DFT results

1. Ta2W5 (C2/m): vdW-DF3-opt2 density of states within about 0.2 eV of the Fermi energy 0.414 states/eV per atom
2. copper metagermanate (R3c): DFT (LDA) (remark: doubtful: the run may have ended in a false, metastable or unconverged electronic or spin state) density of states within about 0.2 eV of the Fermi energy 0.851 states/eV per atom, maximum site-projected spin moment 0.000 Bohr magnetons
3. Mn4C (Pm-3m): DFT-HSE06 density of states within about 0.2 eV of the Fermi energy 0.550 states/eV per atom, spin polarization around the Fermi energy -65.72 %, maximum site-projected spin moment 4.405 Bohr magnetons
4. BaYCo4P4 (P4/mmm), at 3 GPa: PBEsol+SOC density of states within about 0.2 eV of the Fermi energy 0.743 states/eV per atom
5. Pt3Ag5 (Cmmm), +2.25% shear strain between [100] and [010]: DFT-PBEsol density of states within about 0.2 eV of the Fermi energy 0.471 states/eV per atom, elastic strain energy 1.541 meV/atom, shearing stress 1.409 GPa
6. Cu5RhPt2 (P3m1): DFT-PBEsol density of states within about 0.2 eV of the Fermi energy 0.617 states/eV per atom
7. TaCo4Al5 (P4/mmm): DFT-r2SCAN density of states within about 0.2 eV of the Fermi energy 0.398 states/eV per atom, G_H 125.7 GPa, Young's modulus (Voigt–Reuss–Hill average) 308.9 GPa, elastic constant C11 347.4 GPa, elastic constant C12 106.2 GPa, elastic constant C13 127.3 GPa
8. NbZn2Al (P4/mmm): DFT-HSE06 density of states within about 0.2 eV of the Fermi energy 0.162 states/eV per atom, mean Fermi speed 9.589 10⁵ m/s
9. GdPd2P2 (I4/mmm), on the lattice of GdNi2P2: DFT-HSE06 density of states within about 0.2 eV of the Fermi energy 0.175 states/eV per atom, spin polarization around the Fermi energy 1.82 %, maximum site-projected spin moment 6.879 Bohr magnetons
10. VSnSe2Te2 (P2/m): optB88-vdW (remark: not the ground state) density of states within about 0.2 eV of the Fermi energy 0.764 states/eV per atom, spin polarization around the Fermi energy 32.85 %, maximum site-projected spin moment 1.035 Bohr magnetons
11. FeCl2F6 (R-3), at 3 GPa: r2SCAN+D3(BJ) density of states within about 0.2 eV of the Fermi energy 0.573 states/eV per atom, spin polarization around the Fermi energy 99.99 %, maximum site-projected spin moment 2.460 Bohr magnetons
12. tetragonal diplatinum silicide, +2% uniaxial strain along [110]: DFT-r2SCAN density of states within about 0.2 eV of the Fermi energy 0.301 states/eV per atom, mean Fermi speed 9.010 10⁵ m/s, elastic strain energy 6.451 meV/atom, uniaxial stress (+ tensile, − compressive) 6.147 GPa
13. Pd3Si (Pm-3m): r2SCAN+SOC density of states within about 0.2 eV of the Fermi energy 0.304 states/eV per atom
14. Mg2CuAl (P6_3/mmc): DFT-HSE06 density of states within about 0.2 eV of the Fermi energy 0.236 states/eV per atom
15. Cu2NiSn (P4/mmm), -4.5% uniaxial strain along [110]: DFT-PBEsol density of states within about 0.2 eV of the Fermi energy 0.410 states/eV per atom, mean Fermi speed 7.402 10⁵ m/s, elastic strain energy 18.31 meV/atom, uniaxial stress (+ tensile, − compressive) -11.11 GPa
16. NbMo8 (I4/mmm), -1% biaxial strain in the (001) plane: DFT-PBEsol density of states within about 0.2 eV of the Fermi energy 0.560 states/eV per atom, elastic strain energy 5.240 meV/atom, average of the two in-plane principal stresses (tension taken as positive) -5.487 GPa
17. TaTi2Se6 (C2/m), on the lattice of TaSn2Se6: rVV10 density of states within about 0.2 eV of the Fermi energy 0.697 states/eV per atom, spin polarization around the Fermi energy 60.35 %, maximum site-projected spin moment 0.336 Bohr magnetons
18. Ni2Al3 (I4/mmm), -1.2% uniaxial strain along [100]: AM05 density of states within about 0.2 eV of the Fermi energy 0.266 states/eV per atom
19. AgSe (I4/m), +2.4% uniaxial strain along [001]: DFT-PBEsol density of states within about 0.2 eV of the Fermi energy 0.333 states/eV per atom, elastic strain energy 5.064 meV/atom, uniaxial stress (+ tensile, − compressive) 2.730 GPa
20. ScAuIn5 (P4/mmm), -3% uniaxial strain along [001]: WC density of states within about 0.2 eV of the Fermi energy 0.454 states/eV per atom
21. Mg2Sc2Hf (I4/mmm), on the lattice of Mg2Sc2Ti: OFR2 density of states within about 0.2 eV of the Fermi energy 0.771 states/eV per atom
22. ZrSnSe2Te2 (P2/m): PBEsol+SOC density of states within about 0.2 eV of the Fermi energy 0.350 states/eV per atom
23. Lu2Pd5PtSi (Cm): OFR2 density of states within about 0.2 eV of the Fermi energy 0.287 states/eV per atom
24. HfV2N (Cmmm): mBEEF density of states within about 0.2 eV of the Fermi energy 0.932 states/eV per atom, mean Fermi speed 2.115 10⁵ m/s
25. Nb5Fe (C2/m): DFT-r2SCAN density of states within about 0.2 eV of the Fermi energy 0.779 states/eV per atom, spin polarization around the Fermi energy 3.30 %, maximum site-projected spin moment 1.697 Bohr magnetons
26. Ni2PtCu4Al3 (P3m1), at 4 GPa: DFT-r2SCAN density of states within about 0.2 eV of the Fermi energy 0.370 states/eV per atom
27. CoAu3 (I4/mmm): r2SCAN-L (remark: not the ground state) density of states within about 0.2 eV of the Fermi energy 0.496 states/eV per atom, mean Fermi speed 4.499 10⁵ m/s, spin polarization around the Fermi energy -43.36 %, maximum site-projected spin moment 1.935 Bohr magnetons
28. LiZrPt2 (P4/mmm): WC density of states within about 0.2 eV of the Fermi energy 0.347 states/eV per atom, mean Fermi speed 6.012 10⁵ m/s
29. SrSnSe3 (Pm-3m): LAK density of states within about 0.2 eV of the Fermi energy 0.489 states/eV per atom
30. CdTaNi2 (P4/mmm): LDA (VWN) density of states within about 0.2 eV of the Fermi energy 0.508 states/eV per atom, mean Fermi speed 4.059 10⁵ m/s
31. SrZrFe4Ge4 (C2/m), spins ferromagnetic: DFT (LDA) density of states within about 0.2 eV of the Fermi energy 0.723 states/eV per atom, spin polarization around the Fermi energy -4.66 %, maximum site-projected spin moment 1.757 Bohr magnetons
32. HgGeBi2 (I-42d), +0.8% uniaxial strain along [110]: DFT-PBEsol density of states within about 0.2 eV of the Fermi energy 0.188 states/eV per atom, elastic strain energy 0.260 meV/atom, uniaxial stress (+ tensile, − compressive) 0.304 GPa